Computed values

With r2SCAN ΔSCF on r2SCAN+rVV10 geometries, we obtain for a Xe atom (bonded to 2 F) of intact adsorbed XeF2 on fluorinated m-HfO2(-111) slab with 18.3 F atoms per nm² of surface (adsorbate coverage of 0.76 per nm²) (remark: not checked against measurements; the surface is metastable, as it has a lower form; a bond of the surface opens) a ΔBE_initial(Xe 3d5/2) vs. Xe bonded to 2 F in XeF2(g) of 1.66 eV.